Calculated properties

According to r²SCAN+rVV10, YZr4O3N3I4 in Pmm2, no. 25 has a calculated band gap of 1.29 eV. According to DFT-r2SCAN, Zr2WMn2Fe in Cmcm has a calculated band gap of 0.00 eV.